Calculated properties

crystal & space group & system & theory & adsorption energy of intact O$_2$ (RPBE) [eV] \\
\hline
TlCu6S4 & I4/mmm & (001) surface & RPBE & -0.20 \\
(11$\bar{3}$) LaPd$_3$Sb$_2$ surface & C2/m & - & RPBE & -1.91 \\
(10$\bar{1}$7) Pd$_4$Ag$_3$ surface & R$\bar{3}$m & - & RPBE & -0.40 \\
(001) ZrAgZn surface & P4/nmm & - & RPBE & -0.25 \\
L11 PtCu & R-3m & (0001) surface & RPBE & -0.62 \\
(001) Pd$_3$B surface & Pnma & - & RPBE & -0.90 \\
(01$\bar{1}$1) Pt$_2$Ga$_3$ surface & P$\bar{3}$m1 & - & RPBE & -0.47 \\
(001) CuAuSn surface & I4/mmm & - & RPBE & -0.09 \\
CuGeAs2 & I-42d & (001) surface & RPBE & -0.78 \\
(001) Pd$_6$B surface & C2/c & - & RPBE & -0.17 \\